| compound | symmetry | case | method | remark | result | measured |
|---|---|---|---|---|---|---|
| CrGa | I4_1/amd | - | TASK | not the ground state | density of states within about 0.2 eV of the Fermi level 0.352 states/eV per atom; spin polarisation near the Fermi level -20.52 %; largest spin moment on one atom 3.450 μB | - |
| MgCdSSe | R3m | ε = +1.5% along [0001], all other strain components zero | HSE06 hybrid DFT | - | mean distance to the nearest neighbour 2.544 Å; shortest distance from Mg to its first shell of neighbours 2.468 Å; longest distance from Mg to its first shell of neighbours 2.598 Å | - |
| cotunnite-type CdF2 | - | - | r2SCAN meta-GGA | - | mean electron effective mass 0.36 m_e | CdF2 (Fm-3m): electron mass = 0.4 m_e |
| Na2InH5 | P4/mmm | - | DFT (PBEsol) | doubtful | mean electronic relative permittivity 3.873; long-wavelength refractive index (mean over directions) 1.968 | - |
| LaTiCu2Ni2 | P-3m1 | - | PET-OMat-S (machine-learned potential) | - | formation energy -0.21 eV/atom | - |
| MoNbS4 | Pmmn | - | rVV10 | - | density of states within about 0.4 eV of the Fermi level 0.559 states/eV per atom | - |
| SrIrGaO6 | P312 | - | PET-OMat-S (machine-learned potential) | - | lowest optical phonon at the zone centre (negative if imaginary) 109.1 cm⁻¹ | - |
| MgSc2Fe | P4/mmm | -1% biaxial strain in the (001) plane | HSE12 | - | lowest optical phonon at the zone centre (negative if imaginary) 173.6 cm⁻¹ | - |
| Mn3Co4Al | Cmmm | ordered, space group Cmmm, 42% unlike pairs | DFT (PBEsol) | - | density of states within about 0.4 eV of the Fermi level 0.686 states/eV per atom; spin polarisation near the Fermi level 74.58 %; largest spin moment on one atom 2.732 μB; energy relative to the I4/mmm order 6.077 meV/atom | - |
| K2LiAs | Cmcm | - | HSE06 hybrid DFT | - | calculated band gap 1.26 eV | - |
| Pd5Au | P4/mmm | - | DFT-LDA | - | volume 14.6 Å³/atom | - |
| Ti4FeRh | P4/mmm | under uniaxial strain of -1% in the [110] direction | r2SCAN meta-GGA | - | density of states within about 0.2 eV of the Fermi level 0.749 states/eV per atom; energy relative to the unstrained cell 1.026 meV/atom; uniaxial stress, positive in tension -1.844 GPa | - |
| Co2Ag | I4/mmm | - | vdW-DF-cx | - | formation energy 0.29 eV/atom | - |
| Au2ScInS4 | P222_1 | - | DFT (PBEsol) | - | volume 22.8 Å³/atom | - |
| SiCl4 | I-43m | - | PBEsol+D3(BJ) | - | mean electron effective mass 0.78 m_e | - |
| SrCoPdO6 | P-31m | under uniaxial strain of +1% in the [0001] direction | PET-OMat-S (machine-learned potential) | - | energy relative to the unstrained cell 0.317 meV/atom; uniaxial stress, positive in tension 0.715 GPa | - |